Simulation summary

1. monoclinic HfO2, aluminum replacing hafnium paired with nitrogen replacing oxygen: HSE06 (remark: Al_Hf–N_O(+4) has rearranged away from the named sites) binding energy Eb for (Al_Hf–N_O)⁴⁺ formed from Al_Hf⁰ + N_O⁴⁺ (positive = bound) 3.24 eV
2. monoclinic O2Zr [P21/c], yttrium replacing zirconium paired with interstitial hydrogen: r2SCAN binding energy Eb for (Y_Zr–H_i)⁰ formed from Y_Zr⁻ + H_i⁺ (positive = bound) 0.34 eV, binding energy Eb for (Y_Zr–H_i)²⁻ formed from Y_Zr⁻ + H_i⁻ (positive = bound) -0.08 eV
3. quartz (O2Si) [P3221], boron replacing silicon paired with interstitial fluorine: HSE06 (remark: B_Si–F_i(0) can rearrange into a lower defect; B_Si–F_i can rearrange into a lower defect; F_i can rearrange into a lower defect) binding energy Eb for (B_Si–F_i)⁰ formed from B_Si⁰ + F_i⁰ (positive = bound) 2.62 eV
4. α-Al2O3, carbon replacing aluminum paired with germanium replacing aluminum: r2SCAN (remark: C_Al–Ge_Al(-3) has rearranged away from the named sites; the host may rearrange around C_Al–Ge_Al(-3); the host may rearrange around C_Al(-2)) binding energy Eb for (C_Al–Ge_Al)³⁻ formed from C_Al²⁻ + Ge_Al⁻ (positive = bound) 1.92 eV
5. monoclinic ordered Hf0.5Zr0.5O2 [Pc], lanthanum replacing zirconium paired with magnesium replacing hafnium, atomically ordered alloy: r2SCAN (remark: the host may rearrange around La_Zr–Mg_Hf(+2); the host may rearrange around La_Zr(+1); the host may rearrange around Mg_Hf(+1); a lower state of Mg_Hf(+1) may be missing) binding energy Eb for (La_Zr–Mg_Hf)²⁺ formed from La_Zr⁺ + Mg_Hf⁺ (positive = bound) 1.03 eV